Within PBEsol, a (110) surface slab of NiFe (approximately 10 Å thick, with Al on the outermost Fe sites) is found to have a mean density of states in a window of roughly ±0.2 eV centred on E$_F$ of 0.694 states/eV per atom and a largest on-site spin moment of 2.487 μ_B.